DFT results

Crystal, Symmetry, System, Functional, Result, observed
Mn4Co3Ni, P4/mmm, -, r2SCAN meta-GGA, cell parameter a 2.858 Å; lattice constant c 11.47 Å; mass density 8.073 g/cm³; average nearest-neighbour interatomic distance 2.472 Å; shortest nearest-neighbor distance 2.465 Å, -
Sr4Zn3Ga, Pmm2, -, r2SCAN meta-GGA, cell parameter a 4.571 Å; lattice parameter b 4.882 Å; lattice constant c 11.19 Å, -
Heusler FeCo2Ga, -, "In substitutional on Fe (In_Fe), 1 in 8", r2SCAN meta-GGA, cell parameter a 5.712 Å; average distance from the impurity site to the 8 nearest atoms 2.553 Å; relative change in mean atomic volume 2.177 %, -
Mo3VSe5Te3, Pm, -, r2SCAN+D3(BJ), cell parameter a 5.874 Å; lattice parameter b 3.394 Å; lattice constant c 13.43 Å; mass density 6.925 g/cm³; average nearest-neighbour interatomic distance 2.552 Å; lattice parameter β (conventional cell) 90.36 degrees, -
Y2HfN3, I4/mmm, -, r2SCAN meta-GGA, cell parameter a 3.370 Å; lattice constant c 14.23 Å, -
Pb8S4Se3Te, P-1, -, HSE06 hybrid DFT, cell parameter a 4.321 Å; lattice parameter b 7.482 Å; lattice constant c 14.99 Å, -
V7Cr, I4/mmm, "Ni substitutional on Cr (Ni_Cr), 1 in 4", r2SCAN meta-GGA, cell parameter a 4.184 Å; lattice constant c 11.83 Å; average distance from the impurity site to the 8 nearest atoms 2.582 Å; relative change in mean atomic volume -0.365 %, -
Hf4SbAs2P, P-6m2, "Ag substitutional on Sb (Ag_Sb), 1 in 4", r2SCAN meta-GGA, cell parameter a 3.775 Å; lattice constant c 13.09 Å; average distance from the impurity site to the 6 nearest atoms 2.924 Å; relative change in mean atomic volume -0.456 %, -
Ba3CaRu2O9, P-3m1, "Cu substitutional on Ru (Cu_Ru), 25% Cu", r2SCAN meta-GGA, cell parameter a 5.808 Å; lattice constant c 7.191 Å; average distance from the impurity site to the 6 nearest atoms 2.059 Å, -
ordered HfS0.5Te1.5, Pm, -, r2SCAN+D3(BJ), cell parameter a 6.705 Å; lattice parameter b 3.881 Å; lattice constant c 6.720 Å, -
Ca4YSe5, I4/mmm, -, r2SCAN meta-GGA, cell parameter a 4.156 Å; lattice constant c 29.51 Å; mass density 4.197 g/cm³; average nearest-neighbour interatomic distance 2.927 Å; shortest nearest-neighbor distance 2.900 Å, -
anti-CdI2-type Ti2O, P-3m1, -, r2SCAN meta-GGA, cell parameter a 2.956 Å; lattice constant c 4.824 Å, "a = 2.96 Å (anti-CdI2 type, 298 K)"
TaRh6Pt5, Cmmm, "Au substitutional on Pt (Au_Pt) (site 2 of 3), 1 in 15", r2SCAN meta-GGA, cell parameter a 3.892 Å; lattice parameter b 11.66 Å; lattice constant c 7.756 Å; average distance from the impurity site to the 12 nearest atoms 2.761 Å; relative change in mean atomic volume 0.349 %, -
VPt3, P63/mmc, "Ag substitutional on Pt (Ag_Pt), 1 in 18", r2SCAN meta-GGA, cell parameter a 5.514 Å; lattice constant c 4.502 Å; average distance from the impurity site to the 12 nearest atoms 2.781 Å; relative change in mean atomic volume 0.586 %, -
half-Heusler ZrIrAs, F-43m, -, r2SCAN meta-GGA, cell parameter a 6.124 Å; mass density 10.37 g/cm³; average nearest-neighbour interatomic distance 2.652 Å; shortest nearest-neighbor distance 2.652 Å, -
Zr2TiMnS6, R3, "Fe substitutional on Mn (Fe_Mn), 1 in 4", DFT (PBEsol), cell parameter a 6.131 Å; lattice constant c 17.35 Å; average distance from the impurity site to the 6 nearest atoms 2.446 Å; relative change in mean atomic volume -0.646 %, -